At the PBE level, the (110) facet of orthorhombic MoReS2Te2 in Imm2, no. 44 (15.3 Å thick layer) shows a surface energy σ of 0.41 J/m^2.
At the PBEsol level, the (100) facet of t-ZrO2 (10.7 Å thick layer) (remark: doubtful: it includes the strain energy of another functional's geometry) shows a surface energy σ of 1.33 J/m^2. Experimentally, ZrO2 (tetragonal, P42/nmc) has a mean surface energy of 0.9 J/m² (nanostructure, surface enthalpy, nanocrystalline samples, area from XRD crystallite size, oxide melt solution calorimetry).